First-principles data

compound  symmetry  case  functional  remark  result
corundum (aluminum oxide)  -  Cu in an interstitial position complexed with a Zn-on-Al substitution (Cuᵢ–Zn_Al), charge 0, atom: Zn with 6 O at 1.89 to 2.33 Å, part of the defect  HSE06 ΔSCF on r2SCAN geometries  such values missed their lab check, which had only other elements  core-level Zn 2p binding-energy shift (relative to Zn on Al's site at charge -1) 0.82 eV
zircon-type hafnium orthosilicate  -  N-on-O substitution complexed with a N-on-O substitution (N_O–N_O), q = -1, S = 1/2, approximately C1 symmetry  DD-PBE0 on HSE06 geometries  this charge is never the stable one  net spin on all the Hf atoms -0.01 electrons; net spin on all the N atoms 0.91 electrons; net spin on all the O atoms 0.08 electrons; net spin on all the Si atoms 0.01 electrons
ordinary-density a-SiO₂ constructed with a bond-switching algorithm  -  one HF molecule, at one cell's bottleneck, in a ring of 7 Si and 7 O atoms, centred 2.41 Å from the nearest atom of the undisturbed glass, closest contact H to O 1.66 Å, at the transition state  r2SCAN+rVV10  the glass is a bond-switching model  Bader charge of the molecule -0.04 e; bond length in the molecule 0.950 Å; largest displacement of an atom of the glass 0.24 Å; strain energy of the glass 0.13 eV
reaction Al(CH3)2Cl* → Al(CH3)Cl* + CH3* on Al-terminated γ-TiAl(110) precovered with 8.8 Cl per nm²  -  in-plane cell area 1.37 nm²  harmonic transition-state theory on r2SCAN+rVV10//rev-vdW-DF2  the same calculation in rev-vdW-DF2 missed its lab check on clean surfaces' barriers; the layer has a lower arrangement that the search missed; the barrier may be far too high, as the path may not begin at the reactant's lowest pose; the saddle has no imaginary mode on a rigid slab; the surface itself rearranges; counts from the reactant's rearranged layer; the top may be too high, as its layer is in a higher form than the reactant's; the search may have missed a lower arrangement of the layer; may include a further rebuilding of the surface; the layer is metastable; the saddle is mainly another motion than the bond's breaking; the slab's lower magnetic state isn't used; may be too fast, as any rise to the separated fragments isn't counted  log10 of the reaction probability per collision from the gas (300 °C, if the layer doesn't block it) -17.7
(0001)-oriented wurtzite Al₀.₆₇Sc₀.₃₃N between short-circuited titanium-terminated TiN(111) electrodes  -  8 cation planes thick, ordered alloy with zigzag chains of the rarer cation, rock-salt TiN strained to fit the film, abrupt single-domain model, with Sc in place of all the outermost cations at its top interface, polarized toward the top interface  r2SCAN+rVV10  not checked against measurements; the electrode is strained by up to 5.6%  shift of the top interface's electron barrier from the stoichiometric interface's -0.31 eV
β-gallium(III) oxide  C2/m, no. 12  O self-interstitial complexed with a Zr-on-Ga substitution (Oᵢ–Zr_Ga), charge -1, on the Ga site with 6 O at 1.94 to 2.07 Å, atom: Ga with 5 O at 1.89 to 1.91 Å, 1.9 Å from the defect  r2SCAN ΔSCF  such values missed their lab check, which had only other elements  core-level Ga 2p binding-energy shift (relative to the same site in the perfect crystal) -0.94 eV; core-level Ga 2p binding-energy shift (relative to the mean over Ga's sites in the perfect crystal) -0.90 eV; initial-state part of the Ga 2p shift (relative to the same site in the perfect crystal) -0.93 eV; final-state (screening) part of the Ga 2p shift (relative to the same site in the perfect crystal) -0.01 eV
reaction SiH3CH3* → SiH2CH3* + H* on Si-terminated MnP-type RhSi(011) (axes b < a < c) precovered with 4.4 PF3 per nm²  -  in-plane cell area 1.58 nm²  RPBE//rev-vdW-DF2  not checked against measurements  reaction energy (each species adsorbed separately) 0.45 eV
monoclinic hafnia  -  W-on-Hf substitution complexed with a Ba-on-Hf substitution (W_Hf–Ba_Hf), q = -1, S = 1/2, approximately C1 symmetry  r2SCAN on HSE06 geometries  -  net spin on all the Ba atoms 0.00 electrons; net spin on all the Hf atoms 0.04 electrons; net spin on all the O atoms 0.21 electrons; net spin on all the W atoms 0.75 electrons
a single Ir adatom at a close-packed step of Ag(100)  -  -  transition-state theory on RPBE with r2SCAN+rVV10's prefactor  the same calculation in r2SCAN+rVV10 missed its lab check on barriers; the adatom is metastable, as it's lower once it enters or rearranges the surface  rate per path of hopping on the terrace (25 °C) 1.8e-06 s⁻¹; rate per path of hopping on the terrace (100 °C) 0.0085 s⁻¹; rate per path of hopping on the terrace (250 °C) 130 s⁻¹; rate per path of hopping on the terrace (400 °C) 27000 s⁻¹
c-indium(III) oxide  -  Zn-on-In substitution complexed with a N-on-O substitution (Zn_In–N_O), defect charge +1, S = 1/2, In position (6 × O, d_avg = 2.19 Å), ~C1 point symmetry  PBEsol on HSE06 geometries  -  net spin on all the In atoms 0.01 electrons; net spin on all the N atoms 0.60 electrons; net spin on all the O atoms 0.36 electrons; net spin on all the Zn atoms 0.03 electrons
Zn-doped rock-salt MgO (2 Zn replacing Mg in 16 formula units)  -  one quasi-random cell, stress-free, space group Fmmm, pseudocubic axes a ≤ b ≤ c  PBEsol on r2SCAN+rVV10 geometries  not checked against measurements  mean Born effective charge of O along a -2.01 e; mean Born effective charge of O along b -2.01 e; mean Born effective charge of O along c -2.01 e
2H-aluminum nitride  -  Mo-on-Al substitution (Mo_Al), charge -1, spin 2, about C1 symmetry, nucleus: Mo with 4 N at 2.11 to 2.18 Å, part of the defect and with the most spin  r2SCAN on HSE06 geometries  transition-metal guests' couplings missed their lab check; the orbital term is left out, and may be large  isotropic ⁹⁵Mo hyperfine coupling a 47.0 MHz; axial ⁹⁵Mo hyperfine coupling b (A∥ = a + 2b) 8.27 MHz